First-principles data

amorphous In-Zn oxide (In:Zn = 1:2), O atom (bonded to 2 In and 2 Zn; to 2 In and 3 Zn without the defect; 2.95 Å from the defect) at interstitial H (charge +1; as a hydroxyl; nearest metals Zn at 2.2 Å, In at 2.5 Å, In at 2.7 Å, Zn at 2.8 Å and Zn at 2.9 Å); DFT (r2SCAN) (remark: such values missed their lab check; a learned potential made the glass); ¹⁷O NMR quadrupolar coupling parameter C_Q 3.16 MHz; EFG asymmetry parameter η 0.89
amorphous In-Zn oxide (In:Zn = 5:1), O atom (bonded to 4 In at 2.08 to 2.39 Å), defect-free, quenched sample 3; r2SCAN with semicore states (remark: such values missed their lab check; a learned potential made the glass); ¹⁷O NMR quadrupolar coupling parameter C_Q -1.59 MHz
indium zinc oxide (amorphous, 2 In per 1 Zn), O atom (bonded to 1 In and 2 Zn; 3.24 Å from the defect) at an O vacancy with one H 4.4 Å away (charge -1; as H on metal; the missing O was bonded to 2 In and 2 Zn; the metals nearest to the vacant site are In at 1.8 Å, In at 2.0 Å, Zn at 2.2 Å, Zn at 3.2 Å and In at 3.5 Å); HSE06 on r2SCAN geometries (remark: such values missed their lab check; a learned potential made the glass; the structure isn't a minimum in HSE06; it may ionize in a larger cell; metals trap two of the electrons, and in HSE06 such forms are almost never as stable as charge +1); ¹⁷O NMR quadrupolar coupling parameter C_Q 5.01 MHz
amorphous phase of In-Ga-Zn-O with 5:1:3 cation stoichiometry, O atom (bonded to 2 In, 1 Ga and 1 Zn; 3.72 Å from the defect) at an O vacancy (charge +2; the missing O was bonded to 2 In and 2 Zn; nearest metals In at 2.3 Å, In at 2.5 Å, Zn at 2.5 Å, Zn at 2.7 Å and Zn at 2.8 Å); DFT (r2SCAN) (remark: such values missed their lab check; a learned potential made the glass; includes a lasting rearrangement of the glass; the sign means little, as η is near 1); ¹⁷O NMR quadrupolar coupling parameter C_Q -1.06 MHz; EFG asymmetry parameter η 0.95
indium gallium oxide (amorphous, 1 In per 5 Ga), O atom (bonded to 2 Ga; to 1 In and 2 Ga without the defect; 3.63 Å from the defect) at interstitial H (charge -1; as a hydroxyl; nearest metals Ga at 2.5 Å, Ga at 2.6 Å, Ga at 2.8 Å, Ga at 3.0 Å and Ga at 3.2 Å); HSE06 on r2SCAN geometries (remark: such values missed their lab check; a learned potential made the glass; metals trap two of the electrons, and in HSE06 such forms are almost never as stable as charge +1; includes a lasting rearrangement of the glass; the sign means little, as η is near 1); ¹⁷O NMR quadrupolar coupling parameter C_Q -4.49 MHz
amorphous phase of In-Ga-Zn-O with 3:2:1 cation stoichiometry, O atom (bonded to 2 In, 1 Ga and 1 Zn; 3.38 Å from the defect) at an O vacancy holding one H (charge +1; as H on metal; the missing O was bonded to 2 In, 1 Ga and 1 Zn; nearest metals Ga at 1.8 Å, Zn at 2.1 Å, In at 2.2 Å, In at 2.5 Å and In at 3.4 Å); HSE06 on r2SCAN geometries (remark: such values missed their lab check; a learned potential made the glass); ¹⁷O NMR quadrupolar coupling parameter C_Q 1.71 MHz
amorphous In-Ga-Zn oxide (In:Ga:Zn = 2:1:3), O atom (bonded to 4 Zn at 1.90 to 1.99 Å), defect-free, quenched sample 7; LAK on r2SCAN geometries (remark: such values missed their lab check; a learned potential made the glass); ¹⁷O NMR quadrupolar coupling parameter C_Q 1.66 MHz
gallium zinc oxide (amorphous, 5 Ga per 1 Zn), O atom (bonded to 3 Ga at 1.84 to 2.01 Å) (the higher in coupling of 2 such), quenched, defect-free, sample ID 8; r2SCAN with semicore states (remark: such values missed their lab check; a learned potential made the glass); ¹⁷O NMR quadrupolar coupling parameter C_Q 4.75 MHz
amorphous phase of In-Ga-Zn-O with 1:3:6 cation stoichiometry, O atom (bonded to 2 Ga and 1 Zn at 1.84 to 1.95 Å) (the higher in coupling of 2 such), quenched, defect-free, sample ID 8; r2SCAN with semicore states (remark: such values missed their lab check; a learned potential made the glass); ¹⁷O NMR quadrupolar coupling parameter C_Q 4.67 MHz
gallium zinc oxide (amorphous, 2 Ga per 1 Zn), O atom (bonded to 3 Ga; 3.43 Å from the defect) at an O vacancy (charge +2; the missing O was bonded to 3 Ga; nearest metals Ga at 2.5 Å, Ga at 3.3 Å, Zn at 3.3 Å, Zn at 3.4 Å and Ga at 3.5 Å); DFT (r2SCAN) (remark: such values missed their lab check; a learned potential made the glass; includes a lasting rearrangement of the glass); ¹⁷O NMR quadrupolar coupling parameter C_Q 6.90 MHz; EFG asymmetry parameter η 0.24
amorphous phase of In-Ga-Zn-O with 1:2:1 cation stoichiometry, O atom (neighbours Ga at 1.83 Å (which has 5 O), Ga at 1.89 Å (5 O), Zn at 1.98 Å (4 O); 2.36 Å from the defect) at an O vacancy with one H 2.3 Å away (charge -1; as H on metal; the missing O was bonded to 1 In, 2 Ga and 1 Zn; the metals nearest to the vacant site are Ga at 1.6 Å, In at 1.7 Å, Ga at 2.5 Å, Zn at 2.6 Å and In at 3.7 Å); DFT (r2SCAN) (remark: such values missed their lab check; a learned potential made the glass; metals trap two of the electrons, and in HSE06 such forms are almost never as stable as charge +1); ¹⁷O NMR quadrupolar coupling parameter C_Q 4.54 MHz; EFG asymmetry parameter η 0.37
amorphous In-Ga-Zn oxide (In:Ga:Zn = 3:1:1), O atom (bonded to 3 In; 2.84 Å from the defect) at an O vacancy with one H 2.9 Å away (charge -1; as H on metal; the missing O was bonded to 2 In, 1 Ga and 1 Zn; the metals nearest to the vacant site are In at 1.4 Å, Ga at 1.7 Å, In at 2.5 Å, Zn at 2.5 Å and In at 3.6 Å); HSE06 on r2SCAN geometries (remark: such values missed their lab check; a learned potential made the glass; metals trap two of the electrons, and in HSE06 such forms are almost never as stable as charge +1); ¹⁷O NMR quadrupolar coupling parameter C_Q 5.64 MHz
indium zinc oxide (amorphous, 1 In per 1 Zn), O atom (bonded to 3 In and 1 Zn; 2.95 Å from the defect) at interstitial H (charge -1; as H on metal; nearest metals Zn at 1.6 Å, In at 2.0 Å, In at 2.7 Å, Zn at 2.7 Å and Zn at 2.8 Å); HSE06 on r2SCAN geometries (remark: such values missed their lab check; a learned potential made the glass; usually not the lowest form at this charge; includes a lasting rearrangement of the glass); ¹⁷O NMR quadrupolar coupling parameter C_Q -2.41 MHz
indium zinc oxide (amorphous, 1 In per 5 Zn), O atom (bonded to 4 Zn at 1.92 to 2.01 Å), quenched, defect-free, sample ID 5; LAK on r2SCAN geometries (remark: such values missed their lab check; a learned potential made the glass); ¹⁷O NMR quadrupolar coupling parameter C_Q 1.91 MHz
indium gallium oxide (amorphous, 1 In per 1 Ga), O atom (bonded to 1 In and 2 Ga; 3.28 Å from the defect) at an O vacancy with one H 3.3 Å away (charge -1; as H on metal; the missing O was bonded to 1 In and 2 Ga; the metals nearest to the vacant site are In at 1.5 Å, Ga at 1.7 Å, Ga at 2.7 Å, Ga at 3.5 Å and In at 3.7 Å); HSE06 on r2SCAN geometries (remark: such values missed their lab check; a learned potential made the glass; metals trap two of the electrons, and in HSE06 such forms are almost never as stable as charge +1); ¹⁷O NMR quadrupolar coupling parameter C_Q 5.37 MHz
amorphous phase of In-Ga-Zn-O with 4:1:1 cation stoichiometry, O atom (bonded to 3 In and 1 Ga; 2.57 Å from the defect) at interstitial H (charge -1; as H on metal; nearest metals Ga at 1.6 Å, In at 2.8 Å, In at 3.1 Å, In at 3.3 Å and Ga at 3.3 Å); HSE06 on r2SCAN geometries (remark: such values missed their lab check; a learned potential made the glass; usually not the lowest form at this charge); ¹⁷O NMR quadrupolar coupling parameter C_Q -2.63 MHz
amorphous In-Ga-Zn oxide (In:Ga:Zn = 5:1:6), O atom (bonded to 3 In and 1 Zn at 2.00 to 2.21 Å), defect-free, quenched sample 5; LAK on r2SCAN geometries (remark: such values missed their lab check; a learned potential made the glass); ¹⁷O NMR quadrupolar coupling parameter C_Q -2.42 MHz
indium zinc oxide (amorphous, 1 In per 3 Zn), O atom (bonded to 1 In and 3 Zn; 3.24 Å from the defect) at an O vacancy with one H 3.4 Å away (charge -1; as H on metal; the missing O was bonded to 4 Zn; the metals nearest to the vacant site are In at 1.8 Å, Zn at 1.9 Å, Zn at 1.9 Å, Zn at 2.7 Å and Zn at 3.1 Å); DFT (r2SCAN) (remark: such values missed their lab check; a learned potential made the glass; it may ionize in a larger cell; metals trap two of the electrons, and in HSE06 such forms are almost never as stable as charge +1); ¹⁷O NMR quadrupolar coupling parameter C_Q 3.11 MHz; EFG asymmetry parameter η 0.79
amorphous phase of In-Ga-Zn-O with 1:4:1 cation stoichiometry, O atom (neighbours Ga at 1.85 Å (which has 4 O), In at 2.06 Å (4 O), Zn at 2.06 Å (4 O); 3.37 Å from the defect) at an O vacancy (charge +2; the missing O was bonded to 1 In, 1 Ga and 1 Zn; nearest metals Ga at 2.0 Å, Zn at 2.3 Å, In at 2.8 Å, Ga at 3.1 Å and Zn at 3.1 Å); HSE06 on r2SCAN geometries (remark: such values missed their lab check; a learned potential made the glass; includes a lasting rearrangement of the glass); ¹⁷O NMR quadrupolar coupling parameter C_Q 6.13 MHz; EFG asymmetry parameter η 0.32
gallium zinc oxide (amorphous, 1 Ga per 2 Zn), O atom (bonded to 1 Ga and 3 Zn; 3.20 Å from the defect) at an O vacancy holding one H (charge +1; as H on metal; the missing O was bonded to 3 Ga; nearest metals Ga at 1.8 Å, Ga at 1.9 Å, Ga at 2.5 Å, Zn at 3.4 Å and Zn at 3.6 Å); DFT (r2SCAN) (remark: such values missed their lab check; a learned potential made the glass; includes a lasting rearrangement of the glass); ¹⁷O NMR quadrupolar coupling parameter C_Q -2.40 MHz; EFG asymmetry parameter η 0.85
amorphous phase of In-Ga-Zn-O with 10:1:1 cation stoichiometry, O atom (bonded to 3 In; to 4 In without the defect; 2.38 Å from the defect) at an O vacancy (charge +2; the missing O was bonded to 4 In; nearest metals In at 2.1 Å, In at 2.2 Å, In at 2.5 Å, In at 2.6 Å and Zn at 3.4 Å); LAK on r2SCAN geometries (remark: such values missed their lab check; a learned potential made the glass); ¹⁷O NMR quadrupolar coupling parameter C_Q 4.66 MHz
a-InGaZnO4, O atom (neighbours Ga at 1.85 Å (which has 3 O), Ga at 1.86 Å (6 O), Zn at 1.99 Å (4 O); 3.16 Å from the defect) at an O vacancy holding one H (charge -1; as H on metal; the missing O was bonded to 2 Ga and 1 Zn; nearest metals Ga at 1.5 Å, Ga at 1.5 Å, Zn at 2.0 Å, Zn at 3.8 Å and In at 3.8 Å); LAK on r2SCAN geometries (remark: such values missed their lab check; a learned potential made the glass; metals trap two of the electrons, and in HSE06 such forms are almost never as stable as charge +1); ¹⁷O NMR quadrupolar coupling parameter C_Q 2.90 MHz; EFG asymmetry parameter η 0.81
amorphous phase of In-Ga-Zn-O with 3:1:2 cation stoichiometry, O atom (bonded to 3 In and 1 Ga; 3.95 Å from the defect) at an O vacancy with one H 4.0 Å away (charge -1; as H on metal; the missing O was bonded to 2 In and 2 Zn; the metals nearest to the vacant site are In at 1.3 Å, In at 1.7 Å, In at 2.8 Å, Zn at 3.8 Å and Ga at 3.8 Å); DFT (r2SCAN) (remark: such values missed their lab check; a learned potential made the glass; metals trap two of the electrons, and in HSE06 such forms are almost never as stable as charge +1); ¹⁷O NMR quadrupolar coupling parameter C_Q -2.02 MHz; EFG asymmetry parameter η 0.84
amorphous In-Ga oxide (In:Ga = 2:1), O atom (bonded to 2 In and 1 Ga; 2.59 Å from the defect) at an O vacancy holding one H (charge -1; as H on metal; the missing O was bonded to 1 In and 2 Ga; nearest metals In at 1.7 Å, Ga at 1.9 Å, Ga at 2.4 Å, In at 3.2 Å and Ga at 3.4 Å); DFT (r2SCAN) (remark: such values missed their lab check; a learned potential made the glass; it may ionize in a larger cell; metals trap two of the electrons, and in HSE06 such forms are almost never as stable as charge +1); ¹⁷O NMR quadrupolar coupling parameter C_Q 5.11 MHz; EFG asymmetry parameter η 0.20
amorphous Ga-Zn oxide (Ga:Zn = 1:5), O atom (bonded to 1 Ga and 2 Zn; 3.62 Å from the defect) at an O vacancy holding one H (charge -1; as H on metal; the missing O was bonded to 1 Ga and 3 Zn; nearest metals Ga at 1.6 Å, Zn at 1.8 Å, Zn at 2.1 Å, Zn at 2.7 Å and Ga at 3.2 Å); HSE06 on r2SCAN geometries (remark: such values missed their lab check; a learned potential made the glass; metals trap two of the electrons, and in HSE06 such forms are almost never as stable as charge +1); ¹⁷O NMR quadrupolar coupling parameter C_Q 3.98 MHz
indium gallium oxide (amorphous, 1 In per 2 Ga), O atom (bonded to 2 In and 1 Ga; 3.38 Å from the defect) at interstitial H (charge +1; as a hydroxyl; nearest metals Ga at 2.5 Å, In at 2.6 Å, Ga at 2.6 Å, In at 2.7 Å and In at 2.9 Å); DFT (r2SCAN) (remark: such values missed their lab check; a learned potential made the glass); ¹⁷O NMR quadrupolar coupling parameter C_Q 4.38 MHz; EFG asymmetry parameter η 0.22
amorphous phase of In-Ga-Zn-O with 1:3:2 cation stoichiometry, O atom (bonded to 2 Ga and 1 Zn; 2.84 Å from the defect) at interstitial H (charge +1; as a hydroxyl; nearest metals Zn at 2.3 Å, Ga at 2.3 Å, Zn at 2.8 Å, Ga at 2.9 Å and Ga at 3.0 Å); HSE06 on r2SCAN geometries (remark: such values missed their lab check; a learned potential made the glass; includes a lasting rearrangement of the glass); ¹⁷O NMR quadrupolar coupling parameter C_Q 5.96 MHz
amorphous phase of In-Ga-Zn-O with 2:3:1 cation stoichiometry, O atom (bonded to 2 Ga and 1 Zn; 3.51 Å from the defect) at an O vacancy (charge +2; the missing O was bonded to 2 Ga and 1 Zn; nearest metals Ga at 2.0 Å, Zn at 2.1 Å, Zn at 2.7 Å, Ga at 3.2 Å and Ga at 3.2 Å); LAK on r2SCAN geometries (remark: such values missed their lab check; a learned potential made the glass; includes a lasting rearrangement of the glass); ¹⁷O NMR quadrupolar coupling parameter C_Q 4.65 MHz
amorphous Ga-Zn oxide (Ga:Zn = 1:1), O atom (bonded to 1 Ga and 3 Zn at 1.91 to 2.02 Å), defect-free, quenched sample 8; LAK on r2SCAN geometries (remark: such values missed their lab check; a learned potential made the glass); ¹⁷O NMR quadrupolar coupling parameter C_Q -2.34 MHz
amorphous In-Ga-Zn oxide (In:Ga:Zn = 1:1:4), O atom (bonded to 2 In and 2 Zn; 3.07 Å from the defect) at an O vacancy holding two H (charge 0; as two H on metals; the missing O was bonded to 1 In, 1 Ga and 2 Zn; nearest metals Ga at 1.8 Å, Zn at 2.1 Å, In at 2.4 Å, Zn at 2.6 Å and Ga at 3.3 Å); DFT (r2SCAN) (remark: such values missed their lab check; a learned potential made the glass; the sign means little, as η is near 1); ¹⁷O NMR quadrupolar coupling parameter C_Q 2.40 MHz; EFG asymmetry parameter η 0.93
a-Ga2O3, O atom (bonded to 3 Ga at 1.84 to 2.01 Å), quenched, defect-free, sample ID 5; LAK on r2SCAN geometries (remark: such values missed their lab check; a learned potential made the glass); ¹⁷O NMR quadrupolar coupling parameter C_Q 5.73 MHz
amorphous phase of In-Ga-Zn-O with 2:1:2 cation stoichiometry, O atom (bonded to 3 In; 3.87 Å from the defect) at an O vacancy with one H 3.5 Å away (charge -1; as H on metal; the missing O was bonded to 1 In, 1 Ga and 1 Zn; the metals nearest to the vacant site are Zn at 1.7 Å, In at 1.9 Å, In at 2.4 Å, Zn at 3.3 Å and In at 3.4 Å); HSE06 on r2SCAN geometries (remark: such values missed their lab check; a learned potential made the glass; it may ionize in a larger cell; metals trap two of the electrons, and in HSE06 such forms are almost never as stable as charge +1); ¹⁷O NMR quadrupolar coupling parameter C_Q -2.82 MHz